Calculated properties

When Br_O in monoclinic HfO2 (No. 14) (on the O site with 3 Hf neighbours at a mean 2.08 Å, net spin 1 μB at charge 0 and 0 μB at charge -1) is calculated with HISS + one-dimensional multiphonon theory with HSE06 coupling (remark: near or past the s-wave limit, so it only shows fast capture; such values missed their lab check badly, and real capture can be far faster), the direct NMP electron capture cross section, 300 K, charge state 0 is 9e-15 cm². We ran r2SCAN on the O_i–H_i complex in low quartz (SiO2) (in its lowest form at each charge) (remark: the supercell may bias an open shell's anisotropy; not checked against measurements) and found that its formation energy sensitivity to equibiaxial tensile strain in the (001) plane for the defect with charge 0, ∂E_form/∂ε is -104 meV/%, its rate of change of the formation energy with uniaxial-stress tensile strain along [100], q = 0, lowest value over orientations is -48 meV/% and its strain derivative of the defect formation energy for uniaxial stress along [100] (tensile strain positive), charge state 0, maximum over defect orientations is -36 meV/%. We ran HSE06 on r²SCAN+rVV10 geometries on Zn-doped wurtzite Al0.75Sc0.25N with 18.8% cation substitution and compensating N vacancies on 6.25% of N sites (stress-free, one quasi-random Al27Sc12Zn9N45 cell, lowest unconstrained path found for polarization reversal in 48 formula units) and found that its calculated Eg (at the transition state) is 2.1 eV. When oxygen vacancy near the a-HfO2/a-InGaZn4O7 interface (1.8 Å into the amorphous HfO2 from interface 1, total charge 0, reaction: the O vacancy + H2 → 2 H on its cations) is calculated with r²SCAN+rVV10 (remark: one path at one site in one model; may include a change elsewhere in the stack; not checked against measurements), the reverse activation energy is 1.48 eV. When an isolated system of one neutral sulfur atom and one neutral rubidium atom (lowest electronic state found, positive if the Rb end is positive) is calculated with scalar-relativistic r²SCAN, the μ(R = 1.1 Å) is 0.27 D, the μ(R = 1.2 Å) is 0.64 D, the μ(R = 1.3 Å) is 0.85 D, the μ(R = 1.4 Å) is 0.84 D, the μ(R = 1.5 Å) is -0.19 D and the μ(R = 1.6 Å) is 0.15 D. We ran PBEsol on surface V_Si on OsSi(110) (CsCl prototype, Os/Si termination) (ideal cut) (remark: the same calculation in r2SCAN missed its lab check on pure metals' adatoms; this ideal face wouldn't be stable in equilibrium) and found that its hopping barrier along [001] is 0.53 eV, its diffusion activation energy Q = E_f + Em along [001], stoichiometric crystal at 300 °C is 3.18 eV, its migration energy perpendicular to [001] is 1.76 eV and its diffusion activation energy Q = E_f + Em across [001], stoichiometric crystal at 300 °C is 4.42 eV. We ran scalar-relativistic CCSD(T) on an isolated system of one neutral magnesium atom and one neutral barium atom (lowest electronic state found, relative to the separate atoms) (remark: not checked against measurements; less sure, as one determinant describes the pair poorly) and found that its interatomic potential energy U(r) at r = 0.45 Å is 1676.1 eV, its interatomic potential energy U(r) at r = 3.25 Å is 0.439 eV and its interatomic potential energy U(r) at r = 3.5 Å is 0.185 eV. We ran transition-state theory on optB88-vdW//r²SCAN+rVV10 (no better than guessing on published processes) on the initial uptake of bis(ethylbenzene)molybdenum after the inhibitor acetic acid (100 Pa; a layer with a one-molecule gap in each cell wherever it stays) on clean TiN(100) versus amorphous SiO2 with a surface OH density of 4.1 per nm² (precursor at 10 Pa) (remark: r2SCAN+rVV10 missed its lab check on sticking probabilities; first steps on ideal surfaces, not a film's selectivity; one patch of a glass that a learned potential made; the slab has a lower form; this approach missed its lab check on selectivity; uptake on SiO2 is rough; uptake on TiN(100) is rough) and found that its orders of magnitude in uptake-rate ratio, TiN(100) over SiO2, at 150 °C is -5.9. When the aqueous equilibrium [RuF(OH)3(H2O)2] + HF ⇌ [RuF2(OH)2(H2O)2] + H2O is calculated with LC-ωPBE-D3(BJ)/SMD//B3LYP-D4 with no outer waters (remark: not checked against measurements, and ωB97M-V/SMD's mean absolute error on binding constants is 8.1 log units), the log10(Keq) at T = 25 °C is 4.8. We ran LAK + Boltzmann transport with a constant mean free path on AlB2-type ScB2 (P6/mmm) (r2SCAN structure) (remark: not checked against measurements) and found that its orbital magnetoresistance with the field perpendicular to the current (three-axis average, field × mean free path = 100 T nm) is 0.33 %, its orbital magnetoresistance with the field perpendicular to the current (three-axis average, field × mean free path = 1000 T nm) is 17 %, its longitudinal Lorentz-force magnetoresistance Δρ/ρ0 (three-axis mean, B × mean free path = 100 T nm) is 0.10 % and its longitudinal Lorentz-force magnetoresistance Δρ/ρ0 (three-axis mean, B × mean free path = 1000 T nm) is 6.4 %. We ran rev-vdW-DF2//r²SCAN+rVV10 on the reaction AlMe2(OiPr) → AlMe(OiPr)* + Me* (AlMe2(OiPr) = isopropoxodimethylaluminium) at a full inhibitor layer of bis(dimethylamino)dimethylsilane (bound by SiMe2(NMe2)2 → SiC4H12N* + C2H6N*; 1.3 per nm²) on bare W(110) (1.48 nm² cell) (remark: not checked against measurements; from a constrained structure, not a true saddle; the inhibitors move aside, over an unknown barrier; the top may be a constrained point on the way into the layer) and found that its apparent barrier (transition state vs. separated reactants) is 1.15 eV and its transition-state destabilization by the inhibitor (positive if raised), inhibited minus uninhibited surface at their respective best sites is 3.70 eV. When the gas-phase reaction Ni(dmamp)2 + H2 → NiH(dmamp) + Hdmamp (dmamp: 1-dimethylamino-2-methyl-2-propoxo) is calculated with transition-state theory on r²SCAN-D4//PBE0-D3(BJ) (remark: not checked against measurements; the saddle lies below the separated products; a ground state's spin is unsure; the program warned about an electronic state; the products need a change of spin; oxidative addition wasn't searched), the decadic logarithm of the rate per molecule (s⁻¹) at T = 200 °C with 100 Pa of the co-reactant is -9.3, the decadic logarithm of the rate per molecule (s⁻¹) at T = 300 °C with 100 Pa of the co-reactant is -6.9 and the decadic logarithm of the rate per molecule (s⁻¹) at T = 400 °C with 100 Pa of the co-reactant is -5.3. We ran LAK on r²SCAN geometries on an O atom (bonded to 1 Ga and 2 Zn; 2.72 Å from the defect) at an O vacancy (charge 0; the missing O was bonded to 1 In, 1 Ga and 2 Zn; nearest metals Ga at 1.7 Å, Zn at 1.8 Å, Zn at 2.3 Å, In at 2.4 Å and Zn at 3.2 Å) in amorphous InGaZnO4 (remark: such values missed their lab check; a learned potential made the glass) and found that its ¹⁷O NMR quadrupolar coupling parameter C_Q is -4.58 MHz. When an O atom (bonded to 3 Ga; 2.73 Å from the defect) at an O vacancy holding two H (charge 0; as two H on metals; the missing O was bonded to 1 Ga and 3 Zn; nearest metals Zn at 2.0 Å, Zn at 2.1 Å, Ga at 2.6 Å, Zn at 2.8 Å and Zn at 3.3 Å) in a-InGaZnO (In:Ga:Zn = 1:3:6) is calculated with r2SCAN (remark: such values missed their lab check; a learned potential made the glass), the ¹⁷O NMR quadrupolar coupling parameter C_Q is 5.05 MHz and the asymmetry ηQ of the quadrupole coupling tensor is 0.68. We ran HSE06 ΔSCF on r²SCAN+rVV10 geometries on an N atom (bonded to 2 C and Si, and to Ge of the surface) of intact adsorbed SiMe3(NMe2) on clean Ge(100)-p(2×2) with buckled dimers (coverage 0.78 per nm²) (remark: not checked against measurements) and found that its ΔEB(N 1s) relative to N bound to one Si and 2 C in gaseous (CH3)3SiN(CH3)2 is 0.87 eV. When Ni-terminated δ-Ni2Si(100) with Cl substituted for one first-layer Ni atom (axes b < a < c, Cl relaxes off the site) is calculated with r²SCAN+rVV10 on rescaled rev-vdW-DF2 geometries (remark: the same calculation in rev-vdW-DF2 missed its lab check on pure metals; the clean slab may be magnetic; metastable, as the impurity lies lower away from the site), the substitutional defect formation energy E_f (Cl source: gaseous HCl − ½ H2, Ni sink: ferromagnetic solid Ni) is -0.62 eV. We ran r²SCAN+rVV10 on a free-standing ZrO2 slab (parent phase: tetragonal P42/nmc, orientation: (101), cation layers: 6) (indexed on a 3.6 × 3.6 × 5.2 Å cell, bare, doped with 1 Al for Zr and 1 interstitial H per 45 Å² cell, dopants in the second cation layer) (remark: not checked against measurements; the k-mesh can miss a band edge) and found that its ionisation potential of the dopant-side surface is 6.90 eV, its ionization energy I of the face farther from the dopants is 7.16 eV, its electron affinity Eea of the film face nearer the dopant atoms is 2.71 eV, its EEA at the face opposite the dopant side is 2.96 eV and its calculated Eg (counting any surface states) is 4.2 eV. We ran r²SCAN+rVV10 on the reaction H(g) → H(surface) on clean Ru(0001) surface after uptake of 15.9 H atoms/nm² (0.76 nm² cell) (remark: this method missed its lab check) and found that its ΔEr averaged over coverage from 0 to this value is -3.00 eV. When isolated Cr atom on substrate-free 1T-TiS2 single layer with a cross-layer S vacancy pair on nearest-neighbour top and bottom sites (where it lands) is calculated with r²SCAN+rVV10, the Bader partial charge of chromium is 0.90 e, the m_Hirshfeld(Cr) is 4.11 Bohr magnetons, the total magnetization is 0 Bohr magnetons, the shortest Cr–S interatomic distance is 2.42 Å and the shortest Cr–Ti interatomic distance is 2.83 Å. We ran r²SCAN+rVV10 on an O atom (bonded to C; one of 3 alike) of intact adsorbed Mo(CO)6 on pristine (-111) facet of m-ZrO2 (coverage 0.75 per nm²) and found that its oxygen–carbon bond length is 1.14 Å and its vertical position with respect to the top non-H surface atom prior to adsorption is 2.8 Å. We ran rev-vdW-DF2 on SiH3I adsorbed on Si-terminated IrSi(011) (axes b < a < c) (remark: this method missed its lab check; some starts fell apart, so it may be short-lived) and found that its E_ads (negative if bound) is -0.58 eV and its ΔEf (vs. SiH4(g), HI(g), H2(g)) is -1.24 eV. When Cl_N in 2H-AlN (neutral, Cl relaxed off the site, averaged over directions) is calculated with HSE06 (partly with r²SCAN force constants) + T-matrix and Boltzmann transport (remark: the same calculation in r2SCAN missed its lab check; the change in the bonds probably reaches beyond the atoms calculated), the defect density threshold for 10% suppression of κph at T = 300 K is 1.5e+18 per cm³ and the defect density threshold for 50% suppression of κph at T = 300 K is 2.6e+19 per cm³. We ran r2SCAN on a Ga atom (bonded to 4 O at 1.81 to 1.88 Å) (the higher in coupling of 2 such) in amorphous ternary oxide containing gallium and zinc in a mole ratio of 1 to 2 (defect-free, quenched sample 1) (remark: such values missed their lab check; a learned potential made the glass) and found that its gallium-71 quadrupolar coupling C_Q is 15.5 MHz and its asymmetry ηQ of the quadrupole coupling tensor is 0.72. We ran ωB97M(2)//PBE0-D3(BJ) on the gas-phase reaction BH2(NHtBu) → BH + tBuNH2 (remark: not checked against measurements; the saddle lies below the separated products; the program warned about an electronic state) and found that its single-step enthalpy barrier at 298 K is 440.5 kJ mol⁻¹. When an isolated system of one neutral oxygen atom and one neutral platinum atom (lowest electronic state found, relative to the separate atoms) is calculated with scalar-relativistic MP2 (remark: not checked against measurements; lacks spin-orbit coupling, which matters here), the interatomic potential energy U(r) at r = 1.4 Å is -0.483 eV and the interatomic potential energy U(r) at r = 1.5 Å is -3.123 eV. We ran LAK on r²SCAN geometries on an In atom (bonded to 5 O; 3.20 Å from the defect) at an O vacancy holding two H (charge +2; as one H on metal and a hydroxyl; the missing O was bonded to 4 In; nearest metals In at 2.0 Å, In at 2.1 Å, In at 2.4 Å, In at 2.6 Å and In at 3.5 Å) in amorphous ternary oxide containing indium and zinc in a mole ratio of 1 to 1 (remark: such values missed their lab check, which had only other elements; a learned potential made the glass) and found that its C_Q(¹¹⁵In) is 91 MHz. When an O atom (bonded to 2 In and 2 Zn; 3.20 Å from the defect) at interstitial H (charge +1; as a hydroxyl; nearest metals Zn at 2.5 Å, Zn at 2.6 Å, Zn at 2.6 Å, Zn at 2.9 Å and Zn at 3.0 Å) in a-InGaZnO (In:Ga:Zn = 1:1:2) is calculated with r2SCAN (remark: such values missed their lab check; a learned potential made the glass; includes a lasting rearrangement of the glass), the ¹⁷O NMR quadrupolar coupling parameter C_Q is 2.36 MHz and the asymmetry ηQ of the quadrupole coupling tensor is 0.46. We ran PBEsol on a kink site on a step edge running along [001] on the (110) face of cubic Mo (No. 229) (unreconstructed, from the vicinal (10 5 -1) surface with kinks 7.8 Å apart and terraces 6.6 Å wide) (remark: the same calculation in r2SCAN+rVV10 missed its lab check; not converged with the slab's thickness or the k-mesh; negative in at least one functional, perhaps from numerical error or the kinks' interaction) and found that its E_kink is -6 meV. When gaseous [Cd(NEt2)2]2 is calculated with PBE0-D3(BJ), the magnitude of the dipole moment is 0.61 D, the HOMO energy, E_HOMO is -5.06 eV, the calculated HOMO–LUMO gap is 4.65 eV, the zero-point energy (ZPE) is 1451.3 kJ mol⁻¹, the standard-state entropy at 298 K is 846 J/(mol K) and the harmonic frequency of the strongest IR band is 2901 cm-1. When the reaction O-H* + HfCl4 → O-HfCl3* + HCl on amorphous Si2N2O surface terminated with 1.7 NH2, 3.4 OH and 3.4 NH groups per nm² (1.18 nm² cell) is calculated with ωB97M-V//r²SCAN+rVV10 (remark: not checked against measurements; its edge-sharing tetrahedra may be unusually reactive; one patch of a glass that a learned potential made; the slab has a lower form), the ΔE_rxn (separated reactants → separated products) is -0.47 eV. When MoO2Br2 adsorbed on a full inhibitor layer of butanethiol (bound by BuSH → C4H9S* + ½ H2; 5.6 per nm²) on pristine (100) surface of TiN (1.78 nm² cell, gas at 10 Pa) is calculated with transition-state theory on r²SCAN+rVV10 (remark: not checked against measurements; the reference layer relaxed to a lower form; with estimated vibrations), the base-10 logarithm of the equilibrium fractional coverage of the intact adsorbate at 400 °C, without reactions is -10.9. We ran ωB97X-D3(BJ) on gaseous SnHI3⁻ (doublet, anion of: hydridotriiodotin) and found that its net Hirshfeld charge on the Sn atom is 0.16 e, its net Hirshfeld charge on the H atom is -0.12 e, its Hirshfeld charge on each I atom is -0.35 e, its Hirshfeld spin population on the Sn atom is 0.33, its Hirshfeld spin population on the H atom is 0.04 and its Hirshfeld spin population per I atom is 0.21.